crystal; symmetry; case; theory; remark; result
fluorinated α-Al2O3(0001), with 15.3 F per nm²; -; reaction Al(hfac)2* + F* + Hhfac(g) → Al(hfac)3* + HF(g) at a top Al atom (originally bonded to 3 O and 3 F), 1.37 nm² cell; HSE06-D3(BJ)//r²SCAN+rVV10; not checked against measurements; energy change on ligand uptake 0.32 eV
Si* on Ru(0001); -; -; rev-vdW-DF2; -; "net charge of the adsorbed species by Bader analysis 0.47 e; work function change upon adsorption at one adsorbate per 1.02 nm² -0.10 eV; upper end of the adsorbate's harmonic vibrational spectrum 327 cm^-1"
polar orthorhombic (Pca21) ZrO2 with Ni on 3.12% of the cation sites and compensating vacancies on 1.56% of the O sites; -; unstressed, one Zr31NiO63 special quasi-random structure, single-domain, long axis labelled 1, positive 3 along the polarization relative to the fluorite parent phase; r²SCAN+rVV10; not checked against measurements; "elastic tensor component C11 354 GPa; elastic tensor component C22 372 GPa; elastic tensor component C33 370 GPa; elastic tensor component C23 125 GPa; elastic tensor component C13 109 GPa; elastic tensor component C12 139 GPa"
the reaction Co(acac)3(g) + SiCl4(g) + 7/2 H2(g) → CoSi(s) + 6 C2H4(g) + 3 CO2(g) + 4 HCl(g); -; acac: acetylacetonate; rev-vdW-DF2; this method missed its lab check, putting depositions too far uphill; "ΔE_elec of reaction 5.87 eV; thermodynamic driving force as ΔG of reaction at 200 °C, each gas at 1 bar -0.30 eV; thermodynamic driving force as ΔG of reaction at 300 °C, each gas at 1 bar -1.53 eV; thermodynamic driving force as ΔG of reaction at 400 °C, each gas at 1 bar -2.73 eV"
β-Si3N4(0001) with 6.0 NH2 and 6.0 NH per nm²; -; "reaction Hf-N-H* + AlMe3 → Hf-N-AlMe2* + CH4 (next cycle's ligand exchange; following N-H* + HfCl4 → N-HfCl3* + HCl and then N-HfCl3* + NH3 → N-HfCl2(NH2)* + HCl and then N-HfCl2(NH2)* + NH3 → N-HfCl(NH2)2* + HCl and then N-HfCl(NH2)2* + NH3 → N-Hf(NH2)3* + HCl; the grafted Hf is bonded to one N and two NH2 of the surface), 1.50 nm² cell"; RPBE//r²SCAN+rVV10; not checked against measurements; "pre-reaction adsorption energy, negative when bound -0.82 eV; reaction energy ΔE, separated reactants → separated products -1.81 eV; ΔE_rxn from the separated reactants to the separated products, at the most favourable site found -1.84 eV; reaction energy from separated reactants to adsorbed products, before desorption -1.74 eV; desorption energy of the volatile product -0.07 eV"
silicon carbide; F-43m; Sn substituting for Si at the (110) antiphase boundary, after in-plane rigid-body translation from the ideal configuration, in the 0 charge state; PBEsol on r²SCAN geometries; "not checked against measurements; the reference site may not be converged"; "segregation energy at the site closest to the fault plane (negative = bound) -0.091 eV; segregation energy at the lowest-energy site near the fault (negative = bound) -0.199 eV"
bare CoSi2(111), ending in a Si-Co-Si trilayer; -; "C atom (in CO; bonded to O, and to Co of the surface) of reacted COS (split into CO (on Co) and S (on Co and Si)), coverage 0.91 per nm²"; RPBE ΔSCF on r²SCAN+rVV10 geometries; "not checked against measurements; other products may be lower"; C 1s CLS with the bare substrate's work function added, vs. gaseous COS (C site bonded to O and S) -4.12 eV
OH⁺ + Zr + 2e⁻ fragmentation channel of gas-phase Zr(OH) under electron ionization; -; -; CCSD(T)//ωB97X-D3(BJ); "not checked against measurements; an atom's spin-orbit lowering may be too small"; thermochemical reaction threshold ΔE(0 K) 18.22 eV
antimony-doped GaN, hexagonal BN-like polymorph with planarity enforced, 8.33% cation-site doping; -; σ = 0, single SQS configuration, Ga44Sb4N48; HSE06 on r²SCAN+rVV10 geometries; this method missed its lab check; calculated E_g (counting any defect levels) 1.40 eV
amorphous InGaZnO4 cooled from the melt at 270 K/ps; -; "Zn atom (neighbours O at 1.87, 1.90 and 1.93 Å; nearest metal In at 2.99 Å; 1.94 Å from the defect) at an O vacancy (charge +2; the missing O was bonded to 1 In and 3 Zn; nearest metals Zn at 1.9 Å, Zn at 2.1 Å, In at 2.6 Å, Zn at 2.9 Å and Ga at 3.3 Å)"; r²SCAN ΔSCF; "not checked against measurements; a learned potential made the glass; includes a lasting rearrangement of the glass; without the cell's charged background, about 0.2 eV higher per unit of positive charge"; Zn 2p core-level binding energy shift relative to the Zn average in the defect-free film 0.43 eV
amorphous Ga-Zn oxide (Ga:Zn = 1:1); -; O atom (bonded to 3 Ga at 1.85 to 1.89 Å) (the lower in coupling of 2 such), defect-free, quenched sample 1; r²SCAN with semicore states; "such values missed their lab check; a learned potential made the glass"; ¹⁷O NMR quadrupolar coupling parameter C_Q 4.14 MHz
dissociative ionization of gaseous Mo(CO)5(PH3) to Mo(CO)4(PH3)⁺ + CO + 2e⁻ by electron impact; -; -; r²SCAN-D4//ωB97X-D3(BJ); not checked against measurements; thermochemical reaction threshold ΔE(0 K) 9.64 eV